DFT results

NaSbTe2 (R-3m, rhombohedral), temperature: 300, doping: 21 by scattering in proportion to the density of states in r2SCAN with spin-orbit coupling -> thermopower at 300 K for electron doping of 10²¹ cm⁻³ in the DOS scattering model -21 μV/K, thermopower at 300 K for hole doping of 10²¹ cm⁻³ in the DOS scattering model 107 μV/K